The metal with the most spin at an O vacancy holding one H (charge 0; with one electron trapped on metals) in reduced-density amorphous InGaZnO4 (ρ = 4.75 g cm⁻³) was studied in HSE06 on r²SCAN geometries (remark: not checked against measurements; a learned potential made the glass; this method's Ga and In couplings were 30 to 70% too small in two measured radicals; the isotropic part lacks core polarization; such forms are almost never the stable ones; some sites may ionize in a larger cell; some sites have a separate and much higher structure than the next lower charge's), where its mean ¹¹⁵In Fermi-contact coupling over 18 sites that are In equals 6136 MHz, its lowest ¹¹⁵In Fermi contact hyperfine coupling over 18 sites where the metal in question is In equals 2758 MHz, its A_iso(¹¹⁵In) (max. of 18 sites where that metal is In) equals 8192 MHz, its spread (1σ) of the ¹¹⁵In Fermi contact coupling constant over 18 sites where that is In equals 1570 MHz, its ¹¹⁵In A_iso, averaged over the 10 sites where it is bonded to 3 O equals 6958 MHz and its ¹¹⁵In A_iso, averaged over the 4 sites where it is bonded to 4 O equals 5910 MHz.